Calculated properties

When Pd₄ZrMg₃ (P4/mmm, No. 123) is calculated with DFT-r2SCAN, the E_form is -0.70 eV per atom.

When Ba2V2O7 (C2/m) is calculated with rev-vdW-DF2, the E_form is -2.95 eV per atom.

When ordered KBr₀.₂I₀.₈ (I4/mmm, No. 139) is calculated with DFT (LDA) (remark: doubtful: it includes the strain energy of another functional's geometry), the E_form is -1.77 eV per atom.

We ran SevenNet-0 (machine-learned potential) on MgBa₂H₆ (P3̄m1, No. 164) and found that its E_form is -0.49 eV per atom.

We ran DFT (LDA) on Rb4TeSe (P4/mmm) and found that its E_form is -1.06 eV per atom.

We ran DFT-r2SCAN on Cu₃Ta (P4/mmm, No. 123) and found that its E_form is 0.09 eV per atom.

When SnRbSe₂F (P2₁/m, No. 11) is calculated with DFT-PBEsol, the E_form is -1.31 eV per atom.

When Cu₄NiRh₂ (I4/mmm, No. 139) is calculated with DFT-PBEsol, the E_form is 0.31 eV per atom.